| crystal | functional | remark | minimum adatom–W distance in the ground-state adsorption geometry [Å] | Δz from the clean surface's topmost atom, at the most stable binding site [Å] | Bader partial charge at the energetically preferred site [e] | unsigned Hirshfeld spin moment of the adatom in its ground-state adsorption site [μ_B] |
|---|---|---|---|---|---|---|
| Ru monomer on W(110) with a quarter of the first-layer atoms replaced by Mg | r2SCAN+rVV10 | the added element's arrangement is assumed | 2.43 | 1.07 | -0.96 | 0.00 |